Simulation summary

Q: What does PBE give for monoclinic Ge<sub>2</sub>SiN<sub>4</sub> in P2<sub>1</sub>/m (-2.4% (010) biaxial strain)?
A: The cell length a is 7.778 Å, the b is 3.095 Å, the lattice constant c is 7.807 Å, the theoretical density is 4.659 g/cm3, the avg. NN distance r<sub>NN</sub> is 1.775 Å and the minimum first-shell distance around Ge is 1.828 Å.